DFT results

Task: estimate the DFT (PBEsol) result for RbMg6(BF4)F12 (space group C2/m, #12).
Answer: calculated energy gap 6.61 eV

Task: estimate the r²SCANh result for Ag15Au2Ir15S32 (space group C2/m, #12).
Answer: calculated energy gap 0.83 eV

Task: estimate the r2SCAN meta-GGA result for Mn3SnBi (space group R-3m, #166).
Answer: calculated energy gap 0.00 eV

Q: What does r²SCAN+rVV10 give for ThRh2As (space group Pna21, #33)?
A: The calculated energy gap is 0.00 eV.

Q: What does HSE06 hybrid DFT give for Cs2Na2SnSi11As10P2 (space group Pm, #6)?
A: The calculated energy gap is 1.86 eV.

Q: What does r²SCAN+rVV10 give for CdInCl3 (space group Pnma, #62)?
A: The calculated energy gap is 2.45 eV.

Q: What does HSE06 hybrid DFT give for AgCu2Ga3O6 (space group P-3m1)?
A: The calculated energy gap is 1.81 eV.

Q: What does HSE06 hybrid DFT give for CuHgBe2InTe5 (space group C2221, #20)?
A: The calculated energy gap is 1.51 eV.